We ran rev-vdW-DF2 on SiH3N(CH3)2* → N(CH3)2* + SiH3* on I-precovered, Si-terminated NbSi2(10-12) (5.2 I/nm²) (lateral cell area: 1.53 nm²) (remark: the layer rearranges into a higher form than its reference, and a lower one may exist; further bonds break past the saddle) and found that its transition-state N–Si bond length for the bond being broken is 2.47 Å, its magnitude of the imaginary vibrational wavenumber at the saddle point, slab kept rigid is 65 cm^-1, its total net Bader charge of the adsorbed species in the TS geometry is -1.00 e and its ΔZPE‡ (forward) is -0.10 eV.